DFT results

SrCuH3 in Cmc21, at 2.5 GPa / GGA-PBEsol / atomic volume 11 A^3/atom
ordered GaP0.4As0.2Sb0.4 in R3m, no. 160 / GGA-PBEsol / calculated E_gap 0.0 eV
intermetallic HfNb3Ru2 in P4/mmm, no. 123 / MACE-MPA-0 (machine-learned potential) / atomic volume 17 A^3/atom
3R-tungsten disulfide, (0001) in-plane biaxial strain of +3% / HSE12s / calculated E_gap 0.8 eV [measured: unstrained WS2 (3R, R3m): optical gap 2.07 eV]
iron gallium silicide Fe3GaSi2 in P6/mmm, no. 191, (0001) in-plane biaxial strain of +1.6% / AM05 / total magnetic moment per atom 0.0 Bohr magnetons per atom
barium magnesium oxide BaMgO2 in P4/nmm, no. 129 / SevenNet-l3i5 (machine-learned potential) (remark: doubtful: the cell is unstable against strain in DFT) / stiffness matrix element C11 95.64 GPa / stiffness matrix element C12 157.2 GPa / stiffness matrix element C13 42.95 GPa / stiffness matrix element C33 157.8 GPa / stiffness matrix element C44 37.59 GPa
K2Li3I5 in C2/m / GGA-PBEsol / me* 0.30 m_0
Ca4Cl3FAt4 in I-42m / HSE06+D3 / min. optical phonon freq. at Γ (imag. as negative) -59.82 cm^-1
ZnSnAsSb in R3m, no. 160 / r2SCAN+D3(BJ) (remark: doubtful: the gap is so narrow that the bands may be crossed or inverted) / calculated E_gap 0.1 eV
intermetallic ZrRuRhGa in F-43m, no. 216, [110]–[001] shear strain: +2.25% / HSE / DOS near EF (about ±0.2 eV) 0.037 states/eV per atom / total energy per atom referenced to zero strain 2.813 meV per atom / shear component of the stress tensor 2.619 GPa
AgSbSe in Pnma, no. 62 / PET-MAD-S 1.6 (machine-learned potential) (remark: without LO-TO splitting) / highest phonon wavenumber at q = 0 (without LO–TO splitting) 223 cm^-1
Sc2GaAl2N5 in R3m, on the lattice of Sc2InAl2N5 / GW (G0W0 from r2SCAN) / calculated E_gap 2.0 eV
Ga3P2As in C222, no. 21 / r2SCAN+SOC / formation energy -0.5 eV per atom
AgIrZn2 in I-4m2, on the lattice of MgIrZn2 / LDA / DOS near EF (about ±0.2 eV) 0.437 states/eV per atom / mean Fermi speed 5.990 10⁵ m/s
InGa5As6 in P3m1 / r2SCAN+D3(BJ)+SOC / atomic volume 23 A^3/atom
BaSrIrNiO6 in F-43m / MACE-MPA-0 (machine-learned potential) / atomic volume 13 A^3/atom